Q: What does PBE0-D3(BJ)//ωB97X-D3(BJ) give for the gas-phase dissociative ionization e⁻ + MoCl2(OEt) → MoCl2⁺ + OEt + 2 e⁻ (remark: not checked against measurements; a structure keeps a stray imaginary mode)?
A: The thermochemical threshold energy at 0 K is 12.37 eV.

Task: estimate the CCSD(T)//ωB97X-D3(BJ) result for the F-loss channel forming CF3CO⁻ in DEA to gaseous CF3COF (parent molecule: trifluoroacetyl fluoride) (remark: not checked against measurements).
Answer: thermochemical threshold energy at 0 K 3.48 eV

Q: What does B2GP-PLYP-D3(BJ)//ωB97X-D3(BJ) give for the gas-phase dissociative electron attachment e⁻ + Mo(PhEt)(CO)3 → Mo(PhEt)(CO)2⁻ + CO (PhEt: ethylbenzene) (remark: not checked against measurements)?
A: The thermochemical threshold energy at 0 K is 1.06 eV.

Task: estimate the B2GP-PLYP-D3(BJ)//ωB97X-D3(BJ) result for the Ir(CO)2 + I⁻ channel of DEA to gaseous IrI(CO)2 (remark: not checked against measurements).
Answer: thermochemical threshold energy at 0 K 0.04 eV